When CuPt<sub>6</sub>Fe in P4/mmm, tetragonal is calculated with PBEsol, the bulk modulus B is 259 GPa. We ran PBEsol on Fe<sub>3</sub>CoTa<sub>4</sub> in P4/mmm, tetragonal and found that its average DOS within approximately ±0.2 eV of the Fermi level is 0.821 states/eV per atom, its spin polarisation near the Fermi level is 46.49 %, its G<sub>VRH</sub> is 69.29 GPa, its VRH-averaged elastic modulus E is 189.5 GPa, its elastic tensor component C<sub>11</sub> is 329.7 GPa and its elastic tensor component C<sub>12</sub> is 198.2 GPa.